DFT results

compound & space group & method & mean interlayer distance [Å] \\
\hline
WMo2S2Se4 & Cm & PBE+D3(BJ) & 6.252 \\
monoclinic Mo2S2SeTe & Cm & PBE+D3(BJ) & 6.274 \\
monoclinic SSeSn & Cm & r²SCAN+D3(BJ) & 6.122 \\
monoclinic S4SnV & C2/m & PBE+D3(BJ) & 5.419 \\
monoclinic AsPSe10Ti2Tl2 & Cm & rev-vdW-DF2 & 5.748 \\
monoclinic Mo2S3Se & Cm & PBE+D3(BJ) & 6.128 \\
monoclinic Se4SnTa & P2/m & PBE+D3(BJ) & 5.908 \\
monoclinic Mo2S5Se3W2 & Cm & r²SCAN+D3(BJ) & 6.306 \\
monoclinic Se4TaW & C2/m & PBE+D3(BJ) & 6.320 \\
monoclinic ReS6W2 & Cm & PBE+D3(BJ) & 6.041 \\
monoclinic Mo2ReS5Se & Cm & PBE+D3(BJ) & 6.090 \\
monoclinic Se6TiZr2 & C2/m & r²SCAN+D3(BJ) & 6.116 \\